MgZn7O8 (Cm) was studied in DFT (r2SCAN), where its electronic permittivity equals 4.06, its ionic permittivity equals 4.45, its refractive index equals 2.01, its birefringence equals 0.015, its reflectance below the gap equals 0.113 and its electronic polarisability equals 22.8 Å³ per formula unit. CsCeS2 (R-3m) was studied in r2SCAN+rVV10, where its mean on site force constant (Cs) equals 33 N/m, its mean on site force constant (Ce) equals 126 N/m and its mean on site force constant (S) equals 76 N/m. bismuth silicon oxide (I23, #197) was studied in DFT (r2SCAN), where its strongest infrared line equals 321 cm-1, its strongest infrared line's intensity equals 8779 km/mol, its total infrared intensity equals 33972 km/mol and its highest polar longitudinal frequency equals 881 cm-1. Within DFT (r2SCAN), double perovskite Ca₂ScTaO₆ (at 300 kelvin) is found to have a frequency below which heat is carried in 100 nm grains (50%) of 86 cm-1 and a frequency below which heat is carried in 100 nm grains (90%) of 284 cm-1.